First-principles data

Task: estimate the EV93 result for Co3Sn4 (C2/m) (spins ferromagnetic).
Answer: mean density of states in a window of roughly ±0.4 eV centred on EF 0.874 states/eV per atom, spin polarization near the Fermi level -30.53 % and maximum site-projected spin moment 0.634 μ_B

Task: estimate the PET-OMAD-S (machine-learned potential) result for Au2VNb3 (C2/m, No. 12).
Answer: Voigt–Reuss–Hill shear modulus 43.51 GPa, VRH Young's modulus 120.6 GPa, highest zone-center phonon frequency of the computed cell 234.6 1/cm, relative energy E_rel (reference: Amm2 ordering) 0.264 meV per atom, Hill-averaged Poisson ratio 0.385 and vL (polycrystal) 4.381 km/s

Q: What does LDA give for Fe3Al2Sn (P-3m1)?
A: The net magnetization is 0.16 μB per atom.

Q: What does LDA give for ordered Hf0.5Zr0.5Fe2 (F-43m, No. 216) (-1% strain applied along the [001] axis) (remark: doubtful)?
A: The cell volume per atom is 13.0 Å3/atom.